We ran r²SCAN on amorphous Si51H31N18 (1.898 g/cm3) (remark: a learned potential made the glass) and found that its DC dielectric constant is 9.028.